{"formula": "TiV5", "sg": "C2/m", "xc": "MS-PBEl", "density of states within about 0.4 eV of the Fermi level [states/eV per atom]": 1.639}
{"formula": "TaNbVW", "sg": "F-43m", "xc": "HISS+SOC", "density of states within about 0.2 eV of the Fermi level [states/eV per atom]": 1.107, "mean Fermi velocity [10⁵ m/s]": 5.373}
{"formula": "Sr6LiMgPd6", "sg": "C2/m, #12", "xc": "HSE06", "formation energy [eV per atom]": -0.66}
{"formula": "Cd2Zn3S2Te3 (11-20)", "sg": "R3m, #160", "case": "8.4 Å film", "xc": "Stillinger-Weber (force field)", "surface energy [J/m²]": 0.69}
{"formula": "BaBi4O6Cl2", "sg": "I4/mmm, #139", "xc": "r2SCAN+D3(BJ)", "lattice constant a [Å]": 3.936, "lattice constant c [Å]": 31.45}
{"formula": "purple plague (AuAl2)", "sg": "Fm-3m", "case": "V substituting for Au, 1 in 8", "xc": "LDA", "remark": "doubtful: it includes the strain energy of another functional's geometry", "substitution energy [eV]": 3.16}
{"formula": "BaSrNCl", "sg": "R3m, #160", "xc": "PBEsol", "theoretical band gap [eV]": 1.46}
{"formula": "SnClBr", "sg": "Pnma, #62", "case": "neutral Cl interstitial, 24-atom cell", "xc": "DD-r2SCANH", "remark": "doubtful", "theoretical widest gap near the Fermi level [eV]": 1.656, "net spin moment of the cell [μB]": 0.000, "largest spin moment on one atom [μB]": 0.000}
{"formula": "Zr2ZnSi (010)", "sg": "Amm2, #38", "case": "5.7 Å film", "xc": "r²SCAN", "work function [eV]": 3.89}
{"formula": "LiNb3O8", "sg": "P1", "case": "neutral Nb vacancy (site 3 of 3), 36-atom cell", "xc": "r²SCAN", "net spin moment of the cell [μB]": 3, "largest spin moment on one atom [μB]": 0.769}
{"formula": "NiBi (100)", "sg": "Cmcm, #63", "case": "5.5 Å film", "xc": "HSE06", "remark": "doubtful: it includes the strain energy of another functional's geometry", "surface energy [J/m²]": 0.73}
{"formula": "Ga3NPSb (11-20)", "sg": "P3m1, #156", "case": "7.5 Å film", "xc": "LDA", "ionization potential [eV]": 5.02}
{"formula": "Fe3Ge", "sg": "Pm-3m", "case": "Be substituting for Fe, 1 in 24", "xc": "r2SCAN+rVV10", "density of states within about 0.4 eV of the Fermi level [states/eV per atom]": 0.497, "spin polarisation near the Fermi level [%]": -11.50, "largest spin moment on one atom [μB]": 2.811}
{"formula": "Ga3Al2B3P8", "sg": "P222, #16", "case": "neutral vacant P site (next to 1 B), 32-atom cell, from the pure elements", "xc": "LDA", "remark": "doubtful: it includes the strain energy of another functional's geometry", "formation energy [eV]": 3.05}
{"formula": "MgY2Ag", "sg": "P4/mmm, #123", "xc": "r2SCAN+SOC", "theoretical band gap [eV]": 0.00}
{"formula": "Ta2Ni3Al (10-10)", "sg": "P63/mmc, #194", "case": "8.4 Å film", "xc": "v2-sregTM", "work function [eV]": 4.43}